DFT results

At the GGA-PBEsol level, LaScSe2 in R-3m, #166 shows a calculated bandgap energy of 0.00 eV. According to HSE12s, the (10-10) surface plane of Mo2PtC in P-3m1, #164 (7.5 Å thick film) has a calculated bandgap energy of 0.00 eV.